Computed values

[HSE06 (relaxed in HSE06) + transition-state theory with r2SCAN prefactors] oxygen vacancy in amorphous In–Ga–Zn–O (In:Ga:Zn = 3:1:2), sample mean (remark: a learned potential made the glass; not checked against measurements): log10 diffusion coefficient (cm²/s) of the defect with charge +2 at T = 100 °C = -20.8, log10 diffusion coefficient (cm²/s) of the defect with charge +2 at T = 200 °C = -16.7, log10 diffusion coefficient (cm²/s) of the defect with charge +2 at T = 300 °C = -13.9, log10 diffusion coefficient (cm²/s) of the defect with charge +2 at T = 400 °C = -12.1
[DD-PBE0 on HSE06 geometries] alpha-Al2O3 (R-3c), N on O's site next to a vacancy of Al, charge -1, spin 1/2, about C1 symmetry, nucleus: Al with 5 O at 1.76 to 2.10 Å and 1 N at 2.01 Å, 2.01 Å from the atom with the most spin (remark: the isotropic part lacks core polarization): isotropic ²⁷Al HFCC = -21.1 MHz, ²⁷Al dipolar hyperfine coupling b (A_∥ = a_iso + 2b) = 0.78 MHz
[optB88-vdW//rev-vdW-DF2] Br/Rh(111) adlayer system with atomic Br, periodic surface cell of 1.01 square nanometres (remark: lies above a mixture of thinner and denser layers in rev-vdW-DF2): E_f per adsorbate at 9.9 nm⁻² (average, referenced to Br₂(g)) = -1.33 eV
[PBEsol ΔSCF on r2SCAN+rVV10 geometries] Si₀.₅Ge₀.₅(100)-(2×1) slab whose dimer atoms each carry one H, C atom (in C4H12HfO4; bonded to 3 H and O; C-O 1.46 Å) of reacted Hf(OMe)4 (inserted into a surface Ge-Si bond), θ = 0.82 nm⁻² (remark: its lab check passed, but had no case like this; one random arrangement of the alloy; other products may be lower; less sure, as electrons probably drifted into a level that the hole pulls down): C 1s core-level binding energy (CLBE, from the surface's pre-adsorption vacuum level, aligned to one measured peak) = 291.38 eV
[r2SCAN + one-dimensional multiphonon theory with HSE06 coupling] monoclinic hafnium oxide (P2₁/c, #14), point defect Sr_Hf, total spin moment of 1 μB in the -1 charge state and 0 μB in the -2 charge state (remark: one charge is never the lowest (negative U); the host also self-traps holes; from an extrapolated curve; near or past the s-wave limit, so it only shows fast capture; such values missed their lab check badly, and real capture can be far faster): direct multiphonon hole capture cross-section at 300 K, charge state -2 = 5.6e-15 cm²
[ωB97X-D3(BJ)] gaseous CHCl2I, name: dichloroiodomethane: Hirshfeld charge on C = -0.04 e, Hirshfeld charge on H = 0.07 e, Hirshfeld partial charge on each chlorine atom = -0.03 e, Hirshfeld charge on I = 0.02 e
[TASK on r2SCAN geometries] hexagonal SiC (4H, P6₃mc) containing 7.6×10²⁰ As atoms/cm³ in place of 1.56% of the Si atoms, neutral dopants periodically arranged on quasi-cubic sites (4 C neighbors, symmetry 3m), undoped lattice constants from r2SCAN, SOC omitted (remark: not checked against measurements; another form is close in energy, and other methods may prefer it): electron Fermi energy referenced to the conduction band edge = 0.313 eV
[HSE06 (partly with r2SCAN force constants) + T-matrix and Boltzmann transport] cubic diamond (carbon), point defect Ti_C, neutral point defects, number density 1·10²⁰ cm⁻³ (remark: the same calculation in r2SCAN missed its lab check; from a small supercell, whose images affect the defect strongly): average defect scattering rate of 4 THz phonons from the force-constant difference alone = 0.32 ns⁻¹, average defect scattering rate of 6 THz phonons from the force-constant difference alone = 1.7 ns⁻¹, average defect scattering rate of 8 THz phonons from the force-constant difference alone = 5.8 ns⁻¹, average defect scattering rate of 12 THz phonons from the force-constant difference alone = 55 ns⁻¹, average defect scattering rate of 16 THz phonons from the force-constant difference alone = 200 ns⁻¹, average defect scattering rate of 24 THz phonons from the force-constant difference alone = 130 ns⁻¹
[DFT (PBEsol)] interfacial Ag in the Cu(111)/Ti-TiN(111) coincidence interface (Ti-terminated TiN), areal solute density 1/0.66 nm⁻², commensurate 4:3 surface cells, θ = 30°, ε(TiN) = -2.4%, -2.4% (remark: the same calculation in r2SCAN missed its lab check; an idealized interface, with no sites tried inside the TiN; the conductor would break within itself first): Rice-Wang embrittlement energy per solute atom, signed negative for embrittlers and positive for cohesion enhancers, solute ending up on the TiN fracture surface = -0.58 eV
[B2GP-PLYP-D3(BJ)//ωB97X-D3(BJ)] gas-phase EI fragmentation pathway SeHF + e⁻ → SeF + H⁺ + 2e⁻ (remark: not checked against measurements): thermochemical threshold E_th(0 K) = 16.54 eV
[HISS] O interstitial in an amorphous In-Ga mixed oxide (In:Ga = 2:1 by moles of metal), at a site where it rests at charge 0 as a peroxide ion, with O bonded to In at 2.12 Å, In at 2.19 Å, and O bonded to In at 2.22 Å, In at 2.25 Å, In at 2.35 Å, Fermi level at the conduction band minimum, against ½O2 (remark: a learned potential made the glass; not checked against measurements, and a related check on crystals missed; one site in one model): charged-state formation energy (q = 0) = 0.72 eV, charged-state formation energy (q = -2) = -1.63 eV
[PBEsol on r2SCAN geometries] amorphous SiO₂ film with Mo(110) top and bottom electrodes and 1.8 × 10¹⁴ cm⁻² of extra oxygen, model's only O atom bonded to one Mo and one Si in the amorphous SiO2 in a stack (remark: atoms' shifts narrowly missed their lab check; one small model of the interface; the stack has a lower, rebuilt form; the shift's zero is unsure by a few tenths of an eV): initial-state O 1s binding-energy shift (relative to the mean line 3 to 5.5 Å from the metal in the amorphous SiO2) = -0.30 eV
[ωB97X-D3(BJ)] gaseous Si(OMe)3(OAc)⁻, doublet, anion of: (acetato)trimethoxysilane (remark: the ion is at best metastable): Hirshfeld charge on Si = 0.50 e, algebraically smallest sum of Hirshfeld atomic charges over one CH₃O ligand = -0.30 e, most positive Hirshfeld partial charge on a single methoxide ligand = -0.27 e, Hirshfeld charge on the acetato ligand = -0.67 e, Hirshfeld spin density on Si = 0.04, minimum Hirshfeld spin population on a single methoxide ligand = 0.00
[DD-RSH-CAM] hexagonal lanthanum oxide, point defect Rh_La (remark: less sure for a partly filled d or f shell; r2SCAN misplaces the host's 4f levels; an unsure finite-size correction; the carriers may be the host's own; a charge may not be stable; the host's gap may be too wide): transition level (6+/5+) above E_v = 1.11 eV, transition level (6+/5+) below E_c = 5.18 eV
[B2GP-PLYP-D3(BJ)//ωB97X-D3(BJ)] cleavage of the TiH₂(SH)–H bond in gas-phase TiH₃(SH) (remark: not checked against measurements): bond cleavage energy at 0 K = 2.31 eV
[r2SCAN+rVV10] 2×1-reconstructed (100) face of germanium with each row consisting of identically oriented OH–Ge–Ge–H dimers, band of the Ge-O stretch of OH bonded to Ge (2 modes per cell) at the reacting site before the step O-H* + Hf(NEtMe)4 → O-Hf(NEtMe)3* + HNEtMe, slab model with a cell area of 1.3 nm²: lowest harmonic frequency in the band = 641 cm-1, ω_harm (highest mode of the band) = 651 cm-1
[LAK ΔSCF on r2SCAN geometries] low-density non-crystalline InGaZnO₄ (mass density 5.24 g/cm³), Zn atom (neighbours O at 1.88, 1.90 and 1.91 Å; nearest metal Zn at 2.79 Å; 2.65 Å from the defect) at an O vacancy (charge +2; the missing O was bonded to 1 In, 1 Ga and 1 Zn; nearest metals In at 2.2 Å, Zn at 2.7 Å, Ga at 2.8 Å, Zn at 3.0 Å and Zn at 3.2 Å) (remark: not checked against measurements; a learned potential made the glass; without the cell's charged background, about 0.2 eV higher per unit of positive charge): Zn 2p core-level binding energy shift relative to the Zn average in the defect-free film = 0.24 eV
[r2SCAN-D4//ωB97X-D3(BJ)] the gas-phase dissociation SnMe2Br → SnMeBr + CH3 (remark: not checked against measurements): bond cleavage energy at 0 K = 1.32 eV
[hybrid DFT (HSE06)] β-silicon nitride, point defect Feᵢ, total magnetic moment 3 μB for q = -1 and 2 μB for q = -2, metastable configuration at q = -2 (remark: such values missed their lab check): structural relaxation energy of the q = -1 state from the atomic positions of the q = -2 state = 0.91 eV, Huang–Rhys factor S for relaxation in charge state -1 from the geometry of charge state -2 = 25, effective vibrational energy ħΩ of the charge -1 state along the -1/-2 configuration coordinate = 30 meV, structural relaxation energy of the q = -2 state from the atomic positions of the q = -1 state = 0.66 eV, Huang–Rhys factor S for relaxation in charge state -2 from the geometry of charge state -1 = 17, effective vibrational energy ħΩ of the charge -2 state along the -1/-2 configuration coordinate = 29 meV
[PBEsol on r2SCAN geometries] aluminum arsenide (F4̄3m, #216), antiphase domain boundary on (110), after in-plane rigid-body translation from the ideal structure, hole concentration 10×10²⁰ cm⁻³ (remark: not checked against measurements): fault energy per unit area = 719 mJ/m²
[LAK + Landauer transport] interstitial F at the (011) twin boundary in C54 TiSi2, 3.53 solute atoms per nm², with a the shortest axis and c the longest (remark: the same calculation in r2SCAN missed its lab check on pure metals' clean boundaries): solute-induced increase in specific grain boundary resistance = 1.25 fΩ m², RA product = 2.06 fΩ m², 1 − T̄ (T̄ = mean electron transmission probability) = 56.0 %, Landauer conductance divided by cross-sectional area = 0.2712 ×10¹⁵ S/m²
[DFT (r2SCAN)] molybdenum disilicide (I4/mmm, #139), suspended (101)-oriented film, 1.78 nm in thickness,, 18 atomic planes, Si termination top and bottom, bulk-truncated d_12(Si–Mo) = 0.99 Å, 300 K, I ∥ [11̄1̄] (remark: not checked against measurements): width-normalized ballistic conductance = 6.93 G₀/nm, ballistic conductance per unit cross-sectional area = 0.302 ×10¹⁵ S/m², area-normalized ballistic conductance relative to bulk = 2.23, conductivity ratio σ/σ_bulk assuming equal, constant relaxation times = 1.26
[transition-state theory on r2SCAN-D4//PBE0-D3(BJ)] the gas-phase reaction SiMe3(NHiPr) → SiMe3(NH2) + propene (remark: not checked against measurements): log10 k_uni (s⁻¹) in the high-pressure limit at 200 °C = -17.8, log10 k_uni (s⁻¹) in the high-pressure limit at 300 °C = -12.4, log10 k_uni (s⁻¹) in the high-pressure limit at 400 °C = -8.6
[harmonic transition-state theory on r2SCAN+rVV10//rev-vdW-DF2] the reaction CH3C(CH)CH2* → CH2C(CH)CH2* + H* on Al/Ir-terminated IrAl(110) (remark: the same calculation in rev-vdW-DF2 missed its lab check on barriers): 200 °C forward rate constant, log10(k/s⁻¹) = 4.7, 300 °C forward rate constant, log10(k/s⁻¹) = 6.0, 400 °C forward rate constant, log10(k/s⁻¹) = 7.0, log10 k_b (s⁻¹ per site, unit coverages) at 300 °C = 7.3
[DFT (r2SCAN)] quartz (silica) (P3₂21, #154), point defect Al_Si, total spin moment of 2 μB in the +1 charge state and 1 μB in the 0 charge state (remark: one charge would lose its carrier to a band; depends on the cell's size): ΔQ in the one-dimensional configuration coordinate diagram (+1/0) = 0.94 amu^½ Å, maximum atomic displacement between charge states +1 and 0 = 0.08 Å
[r2SCAN on r2SCAN+rVV10 geometries] clean MgO(100) surface, intact adsorbed EtOH, θ = 0.71 nm⁻²: ΔVL on adsorption with respect to the adsorbate-free substrate = -0.11 eV
[PBEsol + Boltzmann transport with a constant mean free path] CuSe2 (Pnnm), r2SCAN structure, axes c < a < b (remark: not checked against measurements): transverse Lorentz-force magnetoresistance Δρ/ρ (mean over three axes, B × MFP = 100 T nm) = 0.36 %, transverse Lorentz-force magnetoresistance Δρ/ρ (mean over three axes, B × MFP = 1000 T nm) = 13 %, orbital magnetoresistance with field parallel to current (average of three axes, B times mean free path = 100 T nm) = 0.23 %, orbital magnetoresistance with field parallel to current (average of three axes, B times mean free path = 1000 T nm) = 7.6 %
[B2GP-PLYP-D3(BJ)//ωB97X-D3(BJ)] electron-induced cleavage of a free GaBr₃(C₂H₄) molecule into neutral GaBr₃, the C₂H₄⁺ fragment ion and 2 outgoing electrons (remark: not checked against measurements): thermochemical threshold E_th(0 K) = 10.70 eV
[RPBE//r2SCAN+rVV10] Si(111) with a full top-site H termination (one H per top Si atom) after adsorbing 3.5 HF per nm², reaction HF(g) → HF(surface, split or whole), in-plane supercell area: 1.15 nm2 (remark: r2SCAN+rVV10 missed its lab check on metals; a rebuilt layer, which a real surface needn't reach): mean energy of reaction for building up this coverage from zero = -0.79 eV, average ΔE of reaction over the coverage range from 2.6 per nm² to the present coverage = -0.87 eV
[PBEsol + spin-orbit coupling + Landauer transport] fcc Cu(001) capped by fcc Ir(001), listed from the bottom up, coherent, strained by up to 3.8%, close-packed rows parallel (remark: the same calculation in r2SCAN missed its lab check; an idealized interface): RA product = 0.693 fΩ m², mean electron reflectance for upward incidence from the lower Cu = 34.4 %, average probability that an electron coming from the upper Ir is reflected = 65.0 %, Landauer conductance divided by cross-sectional area = 0.7167 ×10¹⁵ S/m²
[DFT (r2SCAN)] wurtzite GaN with Y on 16.7% of the cation sites, (0001) film at +3% biaxial strain, one quasi-random Ga40Y8N48 cell, uniform polarization reversal through the layered hexagonal structure: spontaneous polarization P_s (half the switched charge along c) = 107.2 μC/cm2
[scalar-relativistic r2SCAN] an isolated pair of neutral C and Ti atoms, lowest electronic state found, the interaction energy over the bare nuclei's repulsion (remark: not checked against measurements; r2SCAN's free Ti atom has a configuration that isn't the lowest in CCSD(T)): screening function of the repulsive pair potential at 1.2 Å = 0.00134, screening function of the repulsive pair potential at 1.3 Å = -0.000666, screening function of the repulsive pair potential at 1.4 Å = -0.00201